Y₂InCu₃O₆ (space group C2/m, no. 12) by RS-DDH => calculated band gap 3.66 eV
Cd₄ZnS₄Se (space group R3m, no. 160) by PET-MAD-S 1.6 (machine-learned potential) => elastic constant C44 14.39 GPa, Poisson's ratio (Hill average) 0.370, longitudinal speed of sound in a polycrystal 4.139 km/s, transverse speed of sound in a polycrystal 1.881 km/s, elastic Debye temperature 216.4 K